Computed values

## cubic Sc₂O₃ [Ia3̄, cubic], Br_O center, atoms exchanged with reservoirs of the pure elements
HSE06 results
remark: not checked against measurements
formation energy at the VBM for charge state -1: 12.56 eV